Relaxed structures from a DFT study of these cases:
- C on O's site with added F near the interface of amorphous SiO2 on amorphous InGaZnO4 (model 2)
- C on O's site near the interface of amorphous SiO2 on amorphous InGaZnO4 (model 2)

They can include metastable forms and reference structures, such as a clean host or a free molecule. Learned potentials proposed many of the starting structures, and made any amorphous part.

A periodic cell (CGa20In20O149Si35Zn20, charge +6), relaxed in HSE06:
245
Lattice="11 0 0 0 11 0 0 0 26.7144" pbc="T T T"
O 6.885 1.307 0.063
O 1.252 6.87 0.053
Zn 10.76 3.423 0.509
O 7.205 3.773 0.607
O 6.562 6.78 0.653
Zn 5.686 10.991 0.698
O 6.592 9.335 0.835
O 9.457 10.59 0.802
Zn 2.819 7.683 0.964
Ga 2.475 10.486 1.018
O 9.87 8.018 1.454
Zn 2.496 2.456 1.621
Zn 10.964 6.417 1.594
O 3.826 6.319 1.741
O 1.577 9.042 1.779
O 4.133 10.992 1.774
O 1.157 4.046 1.867
O 9.123 5.437 1.925
O 9.796 2.472 1.984
O 1.465 0.82 2.1
In 8.331 9.307 2.132
Zn 10.389 0.605 2.193
In 8.044 3.466 2.618
In 5.651 6.636 2.553
O 3.564 3.253 2.964
In 2.78 5.173 3.087
O 1.091 6.654 3.296
O 7.358 7.75 3.267
Ga 4.591 10.199 3.435
O 6.751 2.099 3.471
In 0.215 3.234 3.519
Ga 8.495 6.248 3.48
O 9.009 10.796 3.489
O 6.884 5.131 3.568
Ga 1.655 8.452 3.565
O 6.404 10.227 3.74
O 3.55 8.682 3.777
Zn 4.897 2.341 3.94
Zn 1.924 0.434 3.992
O 9.483 4.055 4.234
O 4.48 6.177 4.428
O 3.838 0.556 4.455
Ga 7.409 0.688 4.456
O 0.913 9.769 4.62
O 0.559 1.608 4.701
O 1.733 4.45 4.915
O 9.389 6.787 4.976
Zn 6.963 8.688 5.072
Zn 10.009 10.641 5.183
Ga 5.927 5.184 5.275
In 0.376 6.126 5.367
Ga 3.809 7.644 5.51
O 4.858 3.626 5.643
O 8.741 1.234 5.712
O 1.855 7.608 5.717
Ga 3.003 3.585 6.005
O 6.756 6.752 6.017
O 5.131 8.97 5.979
In 9.264 3.205 6.11
O 6.235 0.925 6.189
O 8.472 9.479 6.165
O 7.458 4.308 6.387
In 4.354 0.018 6.464
Ga 8.437 6.038 6.543
Ga 0.894 1.433 6.568
O 2.725 1.802 6.61
Ga 1.185 9.253 6.603
O 10.13 5.232 6.865
O 0.135 10.808 6.873
Zn 6.301 2.78 7.067
O 10.931 2.798 7.232
O 4.157 6.673 7.154
Zn 7.905 0.252 7.3
O 2.815 9.77 7.284
Zn 5.788 7.737 7.489
Ga 9.186 8.75 7.7
O 2.775 4.11 7.755
O 0 8.342 7.888
O 8.352 7.108 8.135
Zn 0.421 4.443 8.187
Ga 3.152 5.833 8.369
O 7.629 1.871 8.475
Zn 3.536 2.47 8.532
O 4.451 0.63 8.555
O 1.392 6.012 8.727
O 5.411 3.263 8.886
O 8.352 9.912 8.881
O 5.45 8.636 9.123
In 3.622 9.642 9.188
O 1.003 1.965 9.529
Ga 0.63 7.498 9.541
O 7.649 4.709 9.623
O 10.245 3.333 9.726
In 5.923 1.382 9.84
C 10.772 2.129 9.779
Ga 8.371 2.948 9.776
Ga 8.623 6.273 9.783
O 4.031 5.508 10.031
O 9.959 1.226 10.079
Ga 5.778 4.619 10.081
O 2.572 7.959 10.1
Zn 9.7 10.322 10.223
O 10.357 6.2 10.263
In 6.818 9.064 10.579
O 3.539 2.646 10.674
O 2.796 10.758 10.703
O 10.978 8.919 10.755
Ga 2.181 1.465 10.962
O 7.432 2.329 11.234
O 7.862 7.264 11.155
O 5.982 10.882 11.206
Ga 2.987 4.314 11.265
Ga 3.643 7.244 11.493
O 8.485 9.874 11.743
O 1.308 3.779 11.77
O 5.871 4.859 11.878
Zn 10.929 5.109 11.908
In 1.499 9.791 11.952
O 5.273 8.053 12.105
O 0.996 0.963 12.233
In 9.553 8.2 12.436
O 3.198 5.668 12.492
In 7.401 0.511 12.644
Zn 6.964 3.536 12.813
O 2.735 8.26 12.819
In 6.705 6.537 12.904
O 10.748 6.646 12.966
In 0.75 2.485 13.535
O 10.247 3.798 13.648
O 6.176 2.04 13.654
O 7.987 4.974 13.666
O 0.356 9.24 13.691
In 4.297 9.425 13.671
O 9.038 0.875 13.795
Zn 1.18 7.362 13.867
O 8.102 7.788 13.943
O 2.585 10.616 14.009
O 5.791 10.67 14.251
In 3.446 5.331 14.493
O 2.425 3.356 14.554
O 5.284 6.458 14.56
Si 9.112 4.349 14.685
Si 1.234 10.166 14.755
Si 5.692 1.169 14.929
Si 9.579 0.216 15.141
O 0.247 0.417 15.069
O 9.04 9.708 15.339
O 4.204 1.573 15.414
O 2.185 6.733 15.406
O 8.277 3.211 15.464
Si 8.211 8.342 15.479
O 4.1 8.435 15.745
O 9.829 5.231 15.841
Si 3.214 2.736 15.859
Si 5.396 7.395 15.909
O 6.646 8.372 15.951
O 1.569 9.232 16.037
O 6.645 1.335 16.21
O 4.07 4.151 16.213
Si 2.587 8.025 16.349
O 9.225 0.992 16.487
Si 8.046 2.065 16.58
O 8.936 7.462 16.589
O 2.231 2.288 17.003
O 5.157 6.388 17.123
Si 9.419 6.048 17.196
Si 4.744 4.887 17.572
O 2.716 7.702 17.872
O 5.996 4.027 17.983
O 8.245 5.303 18.013
O 8.13 2.649 18.061
O 10.627 6.319 18.219
O 0.414 0.888 18.278
Si 1.678 1.892 18.48
Si 7.494 4.009 18.622
O 3.603 4.919 18.671
O 1.219 3.248 19.207
O 2.848 1.128 19.309
O 9.857 9.796 19.274
Si 2.631 7.994 19.477
Si 10.726 0.15 19.551
O 3.073 9.508 19.728
Si 10.873 6.626 19.807
O 1.148 7.605 19.927
O 7.453 3.933 20.215
Si 3.735 5.413 20.232
O 3.639 7.016 20.245
O 9.755 1.174 20.358
Si 2.573 10.907 20.359
O 9.678 7.469 20.495
O 0.978 10.817 20.543
Si 1.155 3.988 20.643
O 0.081 5.199 20.556
Si 9.263 9.023 20.608
O 5.184 5.066 20.742
O 7.664 9.061 20.908
O 2.578 4.653 21.035
Si 6.465 4.395 21.404
O 0.874 2.836 21.745
O 3.272 0.182 21.78
Si 9.277 0.604 21.798
O 9.782 10.019 21.836
O 7.667 0.523 21.93
O 5.524 9.895 22.102
Si 7.121 9.991 22.135
O 5.931 3.136 22.271
O 7.206 5.516 22.26
Si 4.359 10.697 22.856
O 9.915 1.526 22.963
Si 0.36 2.234 23.131
O 9.472 4.9 23.432
O 8.804 7.347 23.385
Si 8.158 5.863 23.488
O 5.031 0.971 23.607
Si 5.362 2.547 23.632
O 7.643 9.627 23.649
O 1.269 1.156 23.977
O 3.7 9.737 23.992
O 3.95 3.23 24.143
O 0.405 3.433 24.218
Si 8.728 8.642 24.329
O 0.801 5.965 24.351
Si 10.66 4.823 24.481
O 6.467 2.871 24.794
O 10.127 9.269 24.791
O 7.375 5.643 24.861
O 3.051 7.277 24.888
Si 3.905 8.638 25.135
O 5.472 8.257 25.318
Si 1.963 6.215 25.431
Si 1.079 1.2 25.576
Si 3.413 3.382 25.64
O 8.077 8.143 25.782
O 2.709 4.812 25.865
O 10.119 4.828 26.05
O 10.646 1.762 26.124
O 2.305 2.228 26.208
O 1.327 10.747 26.27
Zn 8.84 1.012 26.43
Si 6.29 2.803 26.39
Si 6.604 8.124 26.438
O 3.494 9.197 26.614
O 4.673 3.035 26.669
In 8.187 5.568 26.678
In 10.799 9.127 26.682

A periodic cell (Ga20In20O150Si35Zn20), relaxed in r2SCAN:
245
Lattice="11 0 0 0 11 0 0 0 26.7144" pbc="T T T"
In 8.235 5.691 0.034
O 1.255 6.972 0.06
In 10.921 9.099 0.082
O 3.504 9.159 0.086
Zn 8.878 1.171 0.176
O 6.867 1.381 0.197
Zn 10.625 3.433 0.604
O 7.169 3.895 0.567
O 6.587 6.873 0.682
O 6.724 9.455 0.881
O 9.613 10.57 0.923
Zn 5.792 0.106 1.072
Ga 2.481 10.575 1.108
Zn 2.733 7.698 1.216
O 9.821 7.882 1.386
Zn 2.266 2.654 1.732
O 3.889 6.323 1.73
Zn 10.962 6.307 1.679
O 9.436 2.36 1.75
O 1.456 9.168 1.788
O 4.105 0.099 1.873
O 0.894 4.154 1.929
O 9.068 5.41 2.017
O 1.423 0.93 2.121
In 8.462 9.291 2.242
Zn 10.41 0.723 2.389
In 5.698 6.749 2.598
In 7.926 3.504 2.653
O 3.38 3.399 3.061
O 1.212 6.768 3.123
In 2.835 5.392 3.299
O 7.461 7.774 3.38
O 6.559 2.162 3.47
O 8.95 10.923 3.542
O 6.815 5.192 3.643
Ga 1.527 8.541 3.631
Ga 4.518 10.296 3.57
Ga 8.546 6.16 3.698
O 3.458 8.785 3.685
O 6.352 10.332 3.716
In 0.286 3.678 3.905
Zn 1.868 0.66 4.038
Zn 4.735 2.499 4.056
O 9.3 4.099 4.308
O 4.469 6.347 4.421
O 3.758 0.703 4.519
Ga 7.287 0.813 4.519
O 0.806 9.994 4.555
O 0.519 1.816 4.771
Zn 6.882 8.789 5.104
O 1.689 4.778 5.228
O 9.376 6.768 5.236
Ga 5.828 5.3 5.346
Zn 9.904 10.858 5.255
Ga 3.736 7.827 5.459
O 1.8 7.858 5.575
O 8.651 1.403 5.737
O 4.719 3.78 5.72
O 5.013 9.169 5.893
O 6.624 6.914 6.078
O 6.163 1.081 6.237
In 0.322 6.378 6.206
O 8.332 9.657 6.153
In 9.128 3.355 6.309
Ga 2.928 3.828 6.316
O 7.256 4.444 6.428
Ga 1.129 9.516 6.475
In 4.269 0.229 6.556
Ga 0.873 1.613 6.691
O 2.698 1.994 6.714
Ga 8.222 6.153 6.744
O 0.046 0.003 6.891
O 3.998 6.776 7.005
Zn 6.189 2.918 7.19
O 10.962 3.051 7.254
O 9.759 5.256 7.337
O 2.713 9.978 7.298
Zn 7.848 0.43 7.368
O 10.875 8.366 7.433
Zn 5.596 7.816 7.534
Ga 9.067 8.862 7.647
O 2.763 4.289 8.109
O 1.172 6.234 8.271
O 8.222 7.304 8.268
Ga 3.083 6.141 8.45
O 7.651 2.071 8.491
Zn 0.261 4.444 8.594
O 4.392 0.776 8.673
Zn 3.388 2.569 8.821
O 8.463 10.13 8.863
O 5.307 3.32 8.954
O 5.539 9.029 8.956
Ga 0.703 7.871 9.197
In 3.597 9.837 9.214
O 1.464 1.554 9.401
O 7.606 4.787 9.459
O 10.086 1.661 9.643
O 4.621 6.164 9.608
O 2.685 7.889 9.574
O 0.34 2.364 9.846
Ga 8.62 3.102 9.79
Ga 8.882 6.159 9.758
Ga 5.821 4.816 9.924
O 0.598 9.628 9.915
In 5.927 1.518 9.964
Zn 9.972 10.683 10.044
O 9.97 4.462 10.193
O 10.32 7.269 10.236
In 7.058 9.04 10.379
O 3.739 2.546 10.996
Ga 3.792 7.149 11.059
O 7.909 7.133 11.131
O 3.223 10.73 11.131
Ga 2.192 1.494 11.199
O 7.64 2.331 11.227
O 6.162 10.843 11.229
O 2.684 5.723 11.57
O 8.82 9.823 11.58
O 5.773 4.829 11.79
O 5.374 8.057 11.806
In 1.45 9.706 11.781
Ga 3.161 4.003 12.04
Zn 10.908 4.56 11.963
O 0.779 0.679 12.081
O 1.443 3.228 12.089
In 9.678 7.906 12.279
O 2.828 8.195 12.367
In 7.741 0.484 12.483
Zn 6.857 3.485 12.685
O 10.852 6.264 12.821
In 6.705 6.528 12.764
In 4.375 9.764 12.775
Zn 1.62 6.804 13.125
O 0.317 8.984 13.445
O 6.394 1.859 13.581
O 10.109 3.524 13.613
In 0.466 1.971 13.661
O 7.894 4.869 13.658
O 9.285 0.78 13.831
O 8.191 7.679 13.876
O 2.551 10.364 13.893
O 5.748 10.479 14.136
In 3.76 4.993 14.271
O 5.362 6.44 14.414
Si 9.021 4.187 14.617
Si 1.231 9.781 14.575
Si 5.749 0.968 14.78
O 1.934 2.744 14.882
O 2.368 6.449 15.049
O 0.302 0.026 15.132
Si 9.653 0.02 15.202
O 4.277 1.495 15.197
Si 8.198 8.184 15.415
O 8.945 9.607 15.402
O 8.182 3.092 15.481
Si 3.138 2.418 15.847
O 9.78 5.046 15.787
Si 5.36 7.297 15.8
O 4.075 8.275 15.841
O 1.468 8.816 15.843
O 6.663 8.208 15.949
O 6.691 1.061 16.114
Si 2.576 7.678 16.102
O 3.934 3.899 16.183
O 9.309 0.922 16.484
Si 8.022 1.89 16.533
O 8.947 7.317 16.543
O 5.158 6.139 16.941
Si 9.36 5.875 17.115
O 2.647 1.867 17.256
Si 4.674 4.682 17.439
O 2.503 7.331 17.676
O 5.915 3.817 17.932
O 8.161 5.131 17.925
O 8.041 2.452 18.046
O 10.523 6.116 18.212
O 0.515 0.707 18.34
Si 1.799 1.696 18.591
Si 7.411 3.843 18.551
O 3.614 4.759 18.63
O 1.272 3.106 19.186
Si 2.533 7.804 19.221
O 9.789 9.672 19.301
O 2.961 9.345 19.444
O 2.837 0.996 19.624
Si 10.745 10.976 19.567
Si 10.818 6.476 19.767
O 1.084 7.47 19.837
Si 3.75 5.336 20.144
O 3.588 6.931 20.066
O 7.393 3.849 20.162
O 9.828 1.058 20.367
Si 2.535 10.6 20.383
O 0.086 5.061 20.533
O 9.651 7.338 20.511
Si 1.195 3.874 20.613
O 0.94 10.505 20.572
O 5.202 5.109 20.733
Si 9.245 8.9 20.664
O 2.609 4.578 20.989
O 7.657 8.957 21.024
Si 6.474 4.391 21.383
O 0.928 2.734 21.731
Si 9.326 0.525 21.818
O 3.225 10.671 21.818
O 7.705 0.463 21.913
O 9.793 9.921 21.867
O 7.287 5.481 22.221
O 5.903 3.181 22.29
O 5.588 9.796 22.308
Si 7.178 9.94 22.251
O 9.961 1.477 22.954
Si 4.348 10.593 22.953
Si 0.398 2.213 23.157
O 4.904 1.027 23.443
O 9.554 4.962 23.398
O 8.775 7.377 23.376
Si 8.197 5.86 23.495
Si 5.309 2.57 23.645
O 7.783 9.689 23.744
O 1.316 1.172 24.015
O 3.93 3.287 24.183
O 0.437 3.47 24.163
O 3.72 9.816 24.215
O 0.863 5.994 24.37
Si 8.826 8.627 24.404
Si 10.708 4.858 24.498
O 6.429 2.784 24.806
O 10.269 9.131 24.845
O 7.438 5.599 24.866
O 3.114 7.322 24.924
Si 3.933 8.672 25.325
O 5.523 8.359 25.393
Si 1.994 6.293 25.488
Si 1.115 1.244 25.636
Si 3.413 3.444 25.706
O 8.112 8.128 25.806
O 2.723 4.882 25.914
O 10.132 4.855 26.039
O 10.683 1.81 26.13
O 2.305 2.31 26.236
O 1.433 10.795 26.279
Si 6.29 2.846 26.425
Si 6.662 8.238 26.518
O 4.681 3.112 26.695

A periodic cell (CFGa20In20O149Si35Zn20, charge +5), relaxed in r2SCAN:
246
Lattice="11 0 0 0 11 0 0 0 26.7144" pbc="T T T"
O 4.714 3.097 0.005
In 10.898 9.142 0.039
O 1.259 6.911 0.086
Zn 8.956 1.213 0.171
O 6.962 1.419 0.238
Zn 10.723 3.493 0.533
O 7.202 3.91 0.602
O 6.524 6.842 0.666
Zn 5.792 0.09 0.849
O 6.698 9.425 0.846
O 9.645 10.623 0.972
Zn 2.801 7.71 1.063
Ga 2.504 10.54 1.077
O 9.862 7.936 1.405
Zn 2.397 2.553 1.676
Zn 10.999 6.385 1.665
O 4.18 0.04 1.796
O 3.801 6.305 1.763
O 1.55 9.093 1.828
O 9.628 2.472 1.887
O 1.031 4.172 1.922
O 9.123 5.426 1.997
O 1.557 0.86 2.128
In 8.437 9.292 2.163
Zn 10.502 0.693 2.441
In 7.927 3.505 2.63
In 5.635 6.677 2.567
O 3.418 3.305 3.084
In 2.718 5.266 3.2
O 7.39 7.764 3.282
O 6.631 2.08 3.414
O 1.067 6.716 3.376
Ga 4.536 10.253 3.454
In 0.025 3.443 3.594
O 6.806 5.164 3.592
Ga 8.497 6.228 3.561
Ga 1.614 8.527 3.639
O 8.95 10.792 3.569
O 3.538 8.716 3.767
O 6.335 10.245 3.796
Zn 4.823 2.384 3.976
Zn 1.9 0.686 4.143
Ga 7.4 0.703 4.374
O 0.235 1.587 4.372
O 9.248 4.061 4.375
O 4.405 6.207 4.449
O 3.802 0.614 4.486
O 0.898 9.91 4.678
O 1.586 4.5 5.047
Zn 6.919 8.75 5.049
O 9.409 6.839 5.052
Zn 10.117 0.08 5.191
Ga 5.83 5.206 5.308
Ga 3.793 7.694 5.511
O 8.626 1.322 5.665
O 4.726 3.629 5.663
In 0.386 6.237 5.689
O 1.87 7.755 5.686
O 6.705 6.866 5.916
Ga 2.864 3.532 6.034
O 5.043 9.027 6.042
O 6.101 1.025 6.267
O 8.206 9.619 6.287
In 9.139 3.202 6.381
O 7.238 4.422 6.439
In 4.291 0.026 6.489
Ga 8.321 6.095 6.512
O 2.545 1.745 6.557
Ga 1.103 9.394 6.554
O 9.915 5.203 6.98
O 0.013 10.914 6.99
Zn 6.155 2.824 7.116
O 4.22 6.654 7.124
Zn 7.743 0.352 7.259
O 2.694 9.869 7.373
Ga 0.918 1.39 7.543
Zn 5.835 7.768 7.463
O 10.866 2.871 7.621
O 10.859 8.363 7.698
Ga 9.064 8.883 7.699
O 2.876 4.015 7.836
O 1.363 6.214 8.034
O 7.949 2.189 8.1
O 8.199 7.22 8.111
Ga 3.132 5.787 8.236
Zn 0.263 4.598 8.356
Zn 3.437 2.236 8.462
O 4.543 0.507 8.692
O 8.327 9.994 9.021
O 5.348 3.095 9.095
O 5.44 8.552 9.142
O 1.809 1.33 9.179
In 3.626 9.581 9.19
Ga 0.595 7.471 9.252
O 7.545 4.743 9.54
Ga 8.618 6.253 9.632
Ga 8.083 2.894 9.724
O 10.418 6.023 9.817
Ga 5.765 4.646 10.011
O 4.068 5.559 9.969
O 2.431 7.876 10.043
O 10.031 1.357 10.304
F 1.562 4.623 10.293
Zn 9.714 10.422 10.32
In 5.334 1.349 10.434
In 6.886 9.011 10.513
O 9.674 3.496 10.606
O 10.863 8.805 10.579
C 10.443 2.439 10.777
Ga 2.085 1.146 10.951
Ga 3.168 4.19 11.088
O 7.973 7.171 11.114
O 3.163 10.508 11.056
O 7.228 2.099 11.179
O 3.501 2.411 11.184
O 0.523 2.707 11.408
Ga 3.649 7.038 11.395
O 5.842 10.635 11.528
Zn 10.79 4.904 11.627
In 1.502 9.382 11.762
O 8.503 9.807 11.806
O 5.793 4.702 11.85
O 5.317 7.846 11.936
O 0.918 0.42 12.175
O 3.017 5.419 12.414
In 9.601 8.065 12.383
O 10.866 6.447 12.635
O 2.818 8.047 12.739
In 7.45 0.35 12.778
Zn 6.918 3.392 12.793
In 6.731 6.388 12.834
In 4.375 9.634 13.027
O 8.088 4.764 13.515
In 0.477 1.873 13.631
O 0.394 8.937 13.605
O 6.182 1.897 13.691
O 10.418 3.612 13.714
Zn 1.255 7.036 13.718
O 9.255 0.813 13.771
O 8.197 7.545 13.892
O 2.651 10.409 14.002
O 5.843 10.502 14.28
O 2.349 2.99 14.418
In 3.437 5.037 14.39
O 5.274 6.197 14.431
Si 9.184 4.186 14.62
Si 1.313 9.854 14.659
Si 5.701 0.987 14.974
Si 9.621 0.029 15.147
O 0.3 0.106 15.061
O 8.898 9.602 15.197
O 2.164 6.438 15.309
O 8.327 3.052 15.4
Si 8.188 8.16 15.41
O 4.21 1.342 15.459
O 4.062 8.172 15.717
Si 3.129 2.477 15.771
O 9.781 5.16 15.776
Si 5.337 7.168 15.774
O 6.624 8.109 15.822
O 1.526 8.924 15.956
O 3.996 3.901 16.133
O 6.705 1.188 16.215
Si 2.581 7.74 16.264
O 9.281 0.851 16.462
Si 8.102 1.944 16.559
O 8.981 7.412 16.571
O 2.136 2.084 16.935
O 5.159 6.123 16.986
Si 9.38 5.953 17.157
Si 4.722 4.649 17.477
O 2.618 7.428 17.805
O 5.983 3.788 17.903
O 8.149 5.218 17.909
O 8.21 2.568 18.022
O 10.557 6.169 18.226
O 0.364 0.72 18.278
Si 1.635 1.726 18.446
Si 7.474 3.896 18.567
O 3.614 4.712 18.609
O 1.195 3.094 19.171
O 2.824 0.97 19.256
O 9.806 9.657 19.326
Si 2.588 7.825 19.389
O 3.047 9.345 19.608
Si 10.707 10.997 19.58
Si 10.839 6.492 19.812
O 1.109 7.484 19.902
O 7.456 3.857 20.164
Si 3.747 5.26 20.157
O 3.613 6.859 20.151
Si 2.575 10.733 20.303
O 9.781 1.055 20.396
O 0.085 5.06 20.54
O 9.656 7.331 20.537
O 0.984 10.637 20.528
Si 1.16 3.843 20.612
O 5.208 4.977 20.683
Si 9.249 8.893 20.689
O 2.599 4.496 20.972
O 7.658 8.945 21.024
Si 6.497 4.349 21.383
O 3.292 0.016 21.712
O 0.893 2.711 21.733
Si 9.308 0.507 21.852
O 9.805 9.911 21.889
O 7.691 0.441 21.96
O 7.253 5.485 22.212
O 5.539 9.816 22.218
Si 7.135 9.921 22.232
O 5.969 3.124 22.299
Si 4.339 10.655 22.879
O 9.952 1.448 22.997
Si 0.383 2.192 23.162
O 9.521 4.912 23.393
O 8.804 7.336 23.395
Si 8.177 5.836 23.477
O 4.972 0.985 23.555
Si 5.37 2.541 23.659
O 7.691 9.614 23.742
O 1.32 1.164 24.031
O 3.653 9.77 24.058
O 3.984 3.268 24.189
O 0.426 3.444 24.187
O 0.845 5.977 24.367
Si 8.782 8.605 24.389
Si 10.691 4.839 24.47
O 6.481 2.794 24.83
O 7.402 5.579 24.849
O 3.089 7.296 24.933
O 10.197 9.182 24.85
Si 3.906 8.677 25.207
O 5.496 8.364 25.346
Si 1.984 6.246 25.474
Si 1.131 1.232 25.638
Si 3.452 3.422 25.695
O 8.097 8.069 25.819
O 2.721 4.841 25.918
O 10.126 4.871 26.032
O 10.723 1.829 26.187
O 2.352 2.268 26.26
O 1.391 10.769 26.295
Si 6.331 2.863 26.432
Si 6.619 8.199 26.475
In 8.229 5.703 26.694
O 3.494 9.193 26.698

A periodic cell (CFGa20In20O149Si35Zn20, charge +5), relaxed in r2SCAN:
246
Lattice="11 0 0 0 11 0 0 0 26.7144" pbc="T T T"
O 1.283 6.995 0.03
In 8.317 5.884 0.09
Zn 8.918 1.171 0.157
O 6.937 1.506 0.225
Zn 10.634 3.465 0.526
O 7.164 4.035 0.601
O 6.548 6.99 0.648
O 6.666 9.542 0.837
Zn 5.755 0.217 0.922
O 9.662 10.559 0.919
Zn 2.801 7.774 1.049
Ga 2.448 10.586 1.029
O 9.733 7.758 1.13
Zn 0.014 6.321 1.596
Zn 2.325 2.612 1.666
O 4.108 0.058 1.799
O 9.516 2.444 1.841
O 3.773 6.362 1.764
O 1.463 9.129 1.757
O 0.922 4.203 1.919
O 1.494 0.902 2.071
O 9.08 5.4 2.09
In 8.437 9.202 2.057
Zn 10.446 0.697 2.387
In 5.617 6.709 2.524
In 7.829 3.514 2.594
O 3.396 3.391 3.003
In 2.676 5.32 3.233
O 6.493 2.072 3.327
O 1.02 6.734 3.276
O 7.377 7.766 3.293
Ga 4.393 10.309 3.488
O 8.873 10.737 3.467
In 10.94 3.494 3.612
O 6.695 5.182 3.605
Ga 8.42 6.179 3.641
Ga 1.491 8.536 3.58
O 3.387 8.779 3.776
O 6.189 10.248 3.811
Zn 4.698 2.427 4.025
Zn 1.764 0.686 4.075
Ga 7.351 0.669 4.155
O 0.101 1.586 4.283
O 9.122 4.022 4.378
O 3.638 0.68 4.496
O 4.301 6.292 4.458
O 0.738 9.923 4.586
Zn 6.74 8.751 5.04
O 1.48 4.516 5.084
Zn 10.003 0.111 5.153
O 9.297 6.775 5.15
Ga 5.672 5.242 5.298
Ga 3.623 7.76 5.522
O 8.434 1.276 5.554
O 1.687 7.771 5.643
O 4.538 3.698 5.664
In 0.251 6.189 5.827
O 6.564 6.894 5.968
O 4.866 9.096 6.077
Ga 2.723 3.625 6.221
In 8.986 3.128 6.348
O 8.022 9.615 6.269
O 5.85 1.11 6.361
O 7.047 4.417 6.41
In 4.06 0.141 6.545
Ga 0.926 9.381 6.465
Ga 8.142 6.017 6.57
O 2.492 1.819 6.752
O 10.903 10.9 6.939
Zn 7.498 0.353 7.117
Zn 5.957 2.887 7.134
O 9.672 5.072 7.069
O 3.939 6.775 7.157
O 2.465 9.934 7.347
O 10.827 2.792 7.424
Zn 5.622 7.763 7.471
O 10.615 8.274 7.531
Ga 0.846 1.302 7.639
Ga 8.808 8.773 7.646
O 1.098 6.021 7.886
O 7.791 2.187 8.022
O 2.831 4.161 8.005
O 8.091 7.081 8.2
Zn 0.067 4.398 8.372
Ga 2.948 5.985 8.442
Zn 3.263 2.414 8.742
O 4.285 0.44 8.786
Ga 0.327 7.32 9.012
O 8.049 9.77 9.022
O 5.271 3.045 9.096
In 3.479 9.447 9.073
O 5.291 8.472 9.198
O 9.798 0.972 9.428
O 1.594 1.48 9.376
O 2.155 7.669 9.578
Ga 8.038 2.845 9.658
O 7.455 4.624 9.72
Ga 8.566 6.096 9.688
O 10.359 5.692 9.867
O 4.186 5.779 9.972
Ga 5.574 4.557 10.079
Zn 9.582 10.152 10.137
In 5.387 1.229 10.325
O 10.66 8.543 10.41
C 10.057 1.628 10.472
O 9.786 2.915 10.517
In 6.799 8.841 10.536
Ga 2.226 0.962 11.002
O 2.775 10.197 10.978
O 7.221 2.012 11.168
O 3.715 2.196 11.225
F 1.412 3.955 11.231
O 8.094 7.068 11.201
In 1.512 8.595 11.42
O 10.434 0.974 11.5
O 5.726 10.51 11.515
Zn 10.761 4.846 11.713
Ga 4.099 6.476 11.691
O 8.431 9.722 11.799
O 5.783 4.813 11.945
O 5.519 7.737 12.101
In 9.665 8.109 12.441
Ga 2.76 3.249 12.462
O 0.112 6.565 12.524
O 1.69 1.708 12.618
O 2.981 7.71 12.592
In 7.377 0.243 12.739
Zn 6.838 3.347 12.737
O 3.151 5.12 12.711
In 6.985 6.347 12.919
In 4.418 9.482 12.989
O 0.426 9.271 13.121
In 10.851 1.708 13.429
O 10.407 3.708 13.581
Zn 1.583 6.526 13.641
O 6.263 1.858 13.747
O 8.023 4.634 13.7
O 2.773 10.365 13.838
O 9.12 0.589 13.986
O 8.412 7.453 14.039
Si 1.365 9.853 14.346
O 5.913 10.442 14.259
O 3.015 3.189 14.421
In 3.937 5.104 14.635
O 5.598 6.325 14.56
Si 9.256 4.164 14.689
O 0.374 0.056 14.967
Si 5.822 0.897 15.009
Si 9.747 10.851 15.318
O 2.405 6.331 15.369
O 9.289 9.339 15.436
O 1.505 8.735 15.514
O 4.366 1.236 15.614
O 8.678 2.925 15.553
Si 8.329 8.052 15.563
O 4.158 8.248 15.627
O 9.96 5.158 15.768
Si 3.479 2.54 15.852
Si 5.497 7.348 15.859
O 6.76 8.32 15.891
Si 2.655 7.783 16.137
O 6.877 1.099 16.207
O 4.46 3.864 16.294
O 9.401 0.669 16.628
Si 8.256 1.809 16.666
O 8.797 7.145 16.775
O 2.32 2.337 16.908
O 5.257 6.287 17.055
Si 9.639 5.849 17.241
Si 5.003 4.771 17.599
O 2.652 7.729 17.709
O 6.336 4.071 18.037
O 10.872 6.356 18.139
O 0.539 0.935 18.21
O 8.208 2.357 18.159
O 8.768 4.897 18.188
Si 1.813 1.93 18.415
O 3.804 4.761 18.633
Si 7.757 3.786 18.761
O 2.993 1.14 19.207
O 1.363 3.269 19.186
O 9.952 9.849 19.204
Si 2.751 8.004 19.32
Si 10.857 0.184 19.489
O 3.225 9.513 19.582
Si 0.031 6.667 19.759
O 1.311 7.634 19.921
O 3.819 7.003 19.977
Si 3.901 5.407 20.145
O 9.925 1.239 20.302
O 7.594 3.775 20.347
Si 2.723 10.902 20.254
O 9.807 7.516 20.397
O 1.126 10.799 20.434
O 0.204 5.233 20.505
Si 1.291 4.03 20.622
Si 9.372 9.072 20.557
O 5.36 5.091 20.668
O 7.774 9.103 20.877
O 2.716 4.727 20.979
Si 6.548 4.36 21.455
O 3.398 0.188 21.681
Si 9.396 0.671 21.735
O 7.776 0.59 21.792
O 1.011 2.913 21.753
O 9.914 10.083 21.762
O 5.627 9.946 22.112
Si 7.225 10.069 22.091
O 5.884 3.153 22.293
O 7.246 5.479 22.34
Si 4.421 10.729 22.843
O 10.004 1.611 22.895
Si 0.439 2.324 23.138
O 8.759 7.429 23.349
O 9.54 5 23.448
O 5.048 1.006 23.621
Si 8.198 5.92 23.553
O 7.793 9.784 23.593
Si 5.353 2.586 23.688
O 3.682 9.794 23.948
O 1.329 1.249 23.995
O 3.94 3.269 24.189
O 0.443 3.519 24.227
O 0.861 6.048 24.344
Si 8.788 8.726 24.309
Si 10.713 4.916 24.516
O 6.472 2.928 24.824
O 10.239 9.223 24.755
O 3.118 7.343 24.863
O 7.489 5.723 24.964
Si 3.894 8.743 25.148
O 5.484 8.466 25.303
Si 2.015 6.311 25.435
Si 1.101 1.281 25.601
Si 3.425 3.462 25.699
O 8.057 8.314 25.739
O 2.732 4.905 25.9
O 10.67 1.833 26.145
O 10.181 4.952 26.089
O 1.377 10.812 26.227
O 2.302 2.332 26.258
Si 6.321 2.968 26.432
Si 6.604 8.339 26.434
O 3.446 9.247 26.634
O 4.694 3.144 26.709
In 10.919 9.097 26.66
